Calculated properties

compound  space group  case  method  remark  result
Ti$_2$MoAl  P4/mmm, tetragonal  (110) face, 6.8 Å film  r2SCAN meta-GGA  -  vacuum work function 4.58 eV
Bi2O2Te  I4/mmm  Cl substituting for Te, 1 in 5  r2SCAN meta-GGA  -  average DOS within approximately ±0.4 eV of the Fermi level 0.129 states/eV per atom
In$_2$Al$_5$AsSb$_6$  Imm2, orthorhombic  neutral As-on-In antisite (next to 2 As and 2 Sb), 28-atom cell, from the pure elements  MACE-MPA-0 (machine-learned potential)  -  formation energy 1.12 eV
Ti$_2$MnFe  Fm$\bar{3}$m, cubic  (110) face, 4.1 Å film  r2SCAN meta-GGA  doubtful  surface energy γ 2.01 J/m^2
W$_2$RuSe$_4$  P$\bar{1}$, triclinic  (010) face, 13.2 Å film  HSE06 hybrid DFT  -  surface energy γ 0.30 J/m^2
CaInO$_2$Cl  C2/m, monoclinic  (100) face, 5.4 Å film  HISS  -  ionization potential (IP) 8.04 eV
PtIn$_5$  P2$_1$/m, monoclinic  -  HSE06 hybrid DFT  -  calculated E$_{gap}$ 0.00 eV
ZrS  P4/nmm, tetragonal  N atom occupying a S lattice site, 1 in 16  DFT (PBEsol)  -  substitution energy E$_{sub}$ 0.30 eV
Zr$_2$CrN$_3$  Immm, orthorhombic  (010) face, 4.5 Å film  HISS  doubtful: it includes the strain energy of another functional's geometry  surface energy γ 1.08 J/m^2
stannite SnHgCu2Te4  -  beryllium-on-copper substitution, 1 of 8 replaced  r2SCAN meta-GGA  -  substitution energy E$_{sub}$ 0.16 eV
Sr$_4$Al$_2$InPbBi$_8$  Pmm2, orthorhombic  -  MACE-MPA-0 (machine-learned potential)  doubtful: the cell and its end members may not have kept one structure  mixing energy relative to Sr$_2$AlInBi$_4$ and Sr$_2$AlPbBi$_4$ in the Pmma structure -0.401 meV/atom
CdHgZn2Te4  Cm  -  PBEsol+D3(BJ)  doubtful: it includes the strain energy of another functional's geometry  heat of formation -0.11 eV atom⁻¹
FeCoPt$_2$  I4/mmm, tetragonal  (100) face, 3.8 Å film  PBEsol+SOC  -  surface energy γ 2.47 J/m^2
Ga$_3$AlBAs$_5$  Imm2, orthorhombic  -  PBEsol+D3(BJ)  -  calculated lowest direct band-gap energy E$_{dir}$ 0.657 eV
Y$_3$ScAg$_2$  P4/mmm, tetragonal  (101) face, 17.0 Å film  HSE06 hybrid DFT  -  calculated E$_{gap}$ 0.00 eV
AgSb2Te4  R-3m  -  rVV10  without LO-TO splitting  ω$_{max}$(Γ) 155 cm⁻¹
WTe2  -  sheet  revTPSS  -  ionization potential (IP) 4.83 eV
InGa$_4$P$_4$As  R3m, rhombohedral  -  r2SCAN meta-GGA  -  electron band mass 0.11 m_0
MnFe$_4$Co$_6$Ge  Imm2, orthorhombic  -  PET-OMat-S (machine-learned potential)  -  heat of formation -0.10 eV atom⁻¹
Mg$_3$La$_4$Y  P4/mmm, tetragonal  (110) face, 13.6 Å film  r2SCAN meta-GGA  -  ⟨d$_{NN}$⟩ 3.388 angstrom; film thickness t from the outermost nuclear positions 11.21 angstrom; min. internuclear distance 3.342 angstrom
W$_2$Fe$_3$P  P6$_3$/mmc, hexagonal  (10$\bar{1}$0) face, 12.3 Å film  r2SCAN meta-GGA  -  net spin moment 1.20 μB per atom
Mn$_2$Co$_2$SiGe  P$\bar{6}$m2, hexagonal  -  MACE-MPA-0 (machine-learned potential)  -  bulk elastic modulus 145 GPa
Pt$_5$PbSi  P4/mmm, tetragonal  Bi atom occupying a Si lattice site, 1 in 4  HSE06 hybrid DFT  -  substitution energy E$_{sub}$ 3.53 eV
Ti$_5$In$_2$  C2/m, monoclinic  Tl atom occupying an In lattice site, 1 in 8  r2SCAN meta-GGA  -  lattice constant a 9.839 angstrom; b lattice parameter 3.894 angstrom; c lattice constant 6.688 angstrom; mean dopant–neighbour distance over the 12 closest atoms 2.981 angstrom; ΔV/V (per-atom volumes) 0.133 %